First-principles data

HISS+SOC run on orthorhombic In2PSb in Ima2, No. 46 (remark: doubtful: the gap is so narrow that the bands may be crossed or inverted) finished: calculated bandgap energy = 0.1 eV
MACE-MPA-0+D3(BJ) (machine-learned potential) run on monoclinic Mo2S2SeTe in C2/m, No. 12, sheet, 3-layer slab finished: cleavage energy = 0.5 J m-2
r2SCAN run on Ru2Pt3 in R-3m, (10-11) surface, 9.4 Å film finished: work function = 5.1 eV
LAK run on rhombohedral BaPbTa15O32 in R3, No. 146 (remark: doubtful: it includes the strain energy of another functional's geometry) finished: excess enthalpy over a mechanical mixture of R-3 Ba2Ta15O32 and R-3 Pb2Ta15O32 = 1.237 meV per atom
LDA run on triclinic KHSeO3 in P-1, No. 2 finished: volume = 13 A^3/atom
CHGNet 0.3.0 (machine-learned potential) run on monoclinic Na2Li2NpO5(010) in Cm, No. 8, 4.5 Å thick layer finished: E_surf = 0.3 J m-2
MS0 run on VCr4Al in F-43m, neutral V-on-Cr antisite, 24-atom cell, from the pure elements finished: ΔE_f = -0.1 eV
SCAN+rVV10 run on orthorhombic AlBP2(100) in Pmn2_1, No. 31, 12.1 Å thick layer finished: electron affinity χ = 3.9 eV
HSE06 run on orthorhombic SrCuSn2(001) in Cmcm, No. 63, 9.0 Å thick layer finished: average DOS within approximately ±0.2 eV of the Fermi level = 0.368 states/eV per atom
rev-vdW-DF2 run on rhombohedral Sr4HgPb2(11-20) in R-3m, No. 166, 8.5 Å thick layer finished: electron affinity χ = 3.2 eV
rVV10 run on monoclinic Bi2In2Te3S3 in Pm, No. 6 finished: formation energy = -0.4 eV/atom
r2SCAN run on trigonal Ba3SrMg8 in P3m1, No. 156, K-on-Ba substitution (K(Ba)) (next to 3 Ba, 12 Mg and 1 Sr), 1 of 9 replaced finished: a-axis lattice constant = 6.608 Å, unit-cell parameter c = 10.57 Å, ⟨d⟩ from the doped site to its 16 NNs = 3.914 Å, ΔV/V (per-atom volumes) = -0.018 %
r²SCAN+D3(BJ) run on rhombohedral Pt3TeSe5 in R3, No. 146, sheet, 2-layer slab finished: cleavage energy = 0.5 J m-2
AM05 run on cubic ScAgZn2 in Fm-3m, No. 225, neutral Sc vacancy defect (v(Sc)), 32-atom cell, μ_i = μ_i(pure element) (remark: doubtful: it includes the strain energy of another functional's geometry) finished: ΔE_f = 1.8 eV
PET-MAD-S 1.6 (machine-learned potential) run on tetragonal TaW4Mo5(101) in P4/mmm, No. 123, 12.4 Å thick layer finished: E_surf = 3.6 J m-2
TM run on VCr, (010) film, ~10 Å thick ({110} of the parent cubic lattice), outermost Cr replaced by Fe finished: average DOS within approximately ±0.2 eV of the Fermi level = 0.888 states/eV per atom